First-principles data

| compound | symmetry | system | functional | result |
|---|---|---|---|---|
| Zn2Mg2Ba2B3As4N3 | P321 | neutral V_As | DFT (r2SCAN) | total magnetic moment difference (cell with one vacancy minus perfect cell) 0.00 μ_B |
| IrAl5Cu6Te12 | I-4 | - | r2SCAN+rVV10 | maximum local moment m_max 0.50 μ_B; magnetisation μ0M 0.00 T; absolute spin polarisation at the Fermi level 0.00 %; E(lowest non-FM order) − E(FM) -19 meV per magnetic atom |
| Gd3SiO5N | Cmc21 | - | DFT (r2SCAN) | calculated density 7.23 g cm⁻³; cohesive energy 6.83 eV per atom |
| tetragonal MgSr2TeO6 | - | ion: Fe3+, site: Mg | r2SCAN+U | energy of Fe³⁺'s emission from r2SCAN+U 1.38 eV |